Simulation summary

Compound, Space group, Functional, Result
KGaSe2, #15, r2SCAN+rVV10, cell volume per atom 27.9 Å3/atom
CdZnBe3S5, #4, HSEsol, magnetic moment 0.00 μB per atom
CaBi2O5, #61, r2SCAN, K_0 81 GPa
SrLaInSeS3, #62, "derived from HSE06, and from the study of doping limits (r2SCAN+rVV10, against HSE06's band edges)", energy span from the hole-doping limit to the electron-doping limit 0.64 eV